Simulation summary

Si: silicon with 3 B and 1 Ga added, and 3 Si removed, structure 317271 was studied in PBEsol, where its energy relative to the initial configuration equals -0.23 eV.
Al2O3: the α-Al2O3(0001) surface with 2 Cl and 2 H added, and 1 O removed, structure ad2fba was studied in PBEsol, where its energy relative to the initial configuration equals -0.44 eV.
Within PBEsol, HfO2: polar orthorhombic HfO2 with 1 La, 1 O, 1 Y and 2 H added, and 2 Hf removed, in charge state −2, structure 2a4e86 is found to have an energy relative to the initial configuration of -0.77 eV.
ZrO2: monoclinic ZrO2 with 1 Nb added, and 1 O and 1 Zr removed, in charge state +1, structure 46653a was studied in r2SCAN, where its energy relative to the initial configuration equals -0.21 eV.
MgO: MgO with 1 B, 1 O and 2 H added, and 2 Mg removed, in charge state −1, structure a627d6 was studied in r2SCAN, where its energy relative to the initial configuration equals -1.14 eV.
MoS2: monolayer MoS2 with 3 O and 1 Si added, structure c17a28 was studied in PBEsol, where its energy relative to the initial configuration equals -0.53 eV.
Within PBEsol, BN: monolayer hexagonal BN with 3 C added and 2 N removed, structure 2b9934 is found to have an energy relative to the initial configuration of -5.15 eV.
Within PBEsol, TiN: the TiN(001) surface with 1 Cl and 2 O added, and 1 N removed, structure b3cc29 is found to have an energy relative to the initial configuration of -0.07 eV.
GaAs: GaAs with 1 Te added and 3 As removed, in charge state −1, structure af545b was studied in PBEsol, where its energy relative to the initial configuration equals -1.11 eV.
C: diamond with 1 C and 3 H added, in charge state +1, structure 272855 was studied in PBEsol, where its energy relative to the initial configuration equals 0.64 eV.
Within PBEsol, GaN: GaN with 2 N and 2 H added, in charge state +2, structure bc6ea7 is found to have an energy relative to the initial configuration of -3.63 eV.
SiC: 4H-SiC with 2 Cl and 1 H added, in charge state +2, structure 8b9cc8 was studied in PBEsol, where its energy relative to the initial configuration equals -0.76 eV.